compound & symmetry & system & functional & remark & result \\
\hline
HfFeNiSi2 & I-4m2 & -1.6% uniaxial strain along [001] & HSE & - & density of states within about 0.2 eV of the Fermi level 0.294 states/eV per atom; energy relative to the unstrained cell 2.964 meV/atom; uniaxial stress, positive in tension -4.687 GPa \\
Ca-Ag-Au-Ga compound Ca$_{2}$Ag$_{3}$Au$_{3}$Ga$_{4}$ & Imm2 & - & DFT-LDA & - & density of states within about 0.4 eV of the Fermi level 0.330 states/eV per atom \\
Ti6HfNb2In3 & Cmmm & - & optB88-vdW & doubtful: it includes the strain energy of another functional's geometry & energy of mixing from Ti2NbIn and Ti2HfIn in the P4/mmm structure 8.024 meV/atom \\
Ca-Rh-Pt compound Ca$_{2}$RhPt$_{3}$ & R-3m & under +4.5% shear between [1-100] and [0001] & rev-vdW-DF2 & - & density of states within about 0.2 eV of the Fermi level 0.428 states/eV per atom; energy relative to the unstrained cell 7.483 meV/atom; shear stress 2.916 GPa \\
chalcopyrite AgAlSe2 & I-42d & - & r²SCAN & - & energy relative to the P-4m2 structure -37.32 meV/atom \\
FePd5 & P-62m & - & WC & - & magnetic moment 0.81 μB/atom \\
barium indium gallium silicide (Ba$_{4}$In$_{3}$Ga$_{3}$Si$_{2}$) & Imm2 & - & r²SCAN & - & formation energy -0.52 eV/atom \\
indium gallium aluminum nitride (In$_{3}$Ga$_{2}$AlN$_{6}$) & P3m1 & - & GGA-PBEsol & doubtful: the gap is so narrow that the bands may be inverted & hole mass (harmonic mean over directions) 0.208 m_e \\